{"formula": "otherwise adsorbate-free β2(2×4) GaAs(001)", "case": "reaction Al(CH3)2* → AlCH3* + CH3(g) (desorption of a radical) at a surface As atom at the trench's edge, 2.55 nm² simulation cell", "xc": "r²SCAN+rVV10", "remark": "not checked against measurements; includes a rearrangement of the surface; the surface rearranged as it relaxed", "desorption energy [eV]": 3.19}